Computed values

1. methylated amorphous SiO2 (a model of SiOCH), with 2.8 Si-CH3 and 1.4 OH per nm², carrying the product of O-H* + Ru(EtCp)2 → O-Ru(EtCp)* + EtCpH, H2 adsorbed, 1.45 nm² cell: r2SCAN+rVV10 (remark: one patch of a glass that a learned potential made; the precursor's own reaction is doubtful; the slab may have a lower form) closest approach of the molecule's H to any surface Ru atom 1.72 Å, largest relative increase in intramolecular H–H bond length on adsorption 15 %, net QTAIM (Bader) charge of the adsorbed species -0.03 e
2. the aqueous oxidation of the Si-Si bond of SiH(SiH3)2-SiH3 (a cluster model of silicon) by H2O2, 3 further explicit waters, etchant at 1 mol/L, multistep oxidation: ωB97M-V/SMD//B3LYP-D4 (remark: this method missed its lab check) electronic energy of the reactant complex relative to the isolated reactants -22.7 kJ mol⁻¹, ΔE_elec of TS1 (Si–O formation, 2 H transfers) vs. separated reactants 51.5 kJ mol⁻¹, electronic energy of the intermediate relative to the separated reactants (with the bond whole) 49.5 kJ/mol, electronic energy of the second transition state relative to the separated reactants (Si-O forms, Si-Si breaks, O-O breaks and H transfer) 79.0 kJ/mol, electronic energy ΔE of the product complex referenced to the free reactants -508.8 kJ mol⁻¹
3. gas-phase reaction WCl6 + SiH4 → WHCl5 + SiH3Cl: ωB97M-V transition-state imaginary wavenumber (magnitude) 100 cm-1, internuclear distance of the partially broken Si-H bond in the activated complex 1.575 Å, internuclear distance of the partially broken W-Cl bond in the activated complex 2.504 Å, interatomic distance between tungsten and hydrogen in the transition state, for the bond that forms 1.808 Å, interatomic distance between chlorine and silicon in the transition state, for the bond that forms 2.678 Å
4. gaseous W(CO)(NH3), name: ammine(carbonyl)tungsten: ωB97M-V//ωB97X-D3(BJ) W 6s weight in the hole orbital created by vertical ionization 60 %, W 5d weight in the hole orbital created by vertical ionization 33 %, RMS radius of the orbital vacated by vertical ionization 2.0 Å
5. H-covered Ge(001)-2×1, with its top layer of Si, reaction H* + H* → H2(g) (recombinative desorption) at the two atoms of one dimer (Si-H and Si-H), surface cell area 2.56 nm²: HSE06-D3(BJ)//r2SCAN+rVV10 with a ωB97M-V cluster correction (remark: r2SCAN+rVV10 missed its lab check on barriers) activation barrier 2.84 eV, ΔE‡_rev (adsorbed products) 0.63 eV
6. Y-doped polar orthorhombic HfO2 (Pca2₁) with Y on 12.5% of cation sites and charge-compensating vacancies on 3.12% of O sites, zero pressure, one Hf28Y4O62 SQS: DFT (r2SCAN) a-axis lattice parameter 5.261 Å, b-axis lattice parameter 5.069 Å, c 5.123 Å
7. stepped Rh(211) slab with one Ta-for-Rh substitution in its topmost atomic plane: rev-vdW-DF2 (remark: this method missed its lab check on pure metals) E_sub (Ta replacing Rh, solid Ta and Rh as references) -1.40 eV, solute segregation energy (zero at the corresponding site 4.5 Å deep, negative where this site is more stable) 0.47 eV
8. amorphous In-Ga-Zn oxide (In:Ga:Zn = 3:1:1), In atom (bonded to 6 O; 3.72 Å from the defect) at an O vacancy holding one H (charge +1; as H on metal; the missing O was bonded to 3 In; nearest metals In at 2.1 Å, In at 2.1 Å, In at 2.1 Å, Ga at 3.5 Å and In at 3.8 Å): DFT (r2SCAN) (remark: not checked against measurements; a learned potential made the glass; without the cell's charged background, about 0.2 eV higher per unit of positive charge; with the core hole its sign may differ) initial-state In 1s core-level shift (CLS) from the mean In binding energy in the defect-free film -0.15 eV, initial-state ΔBE(In 1s) vs. the same atom without the defect 0.06 eV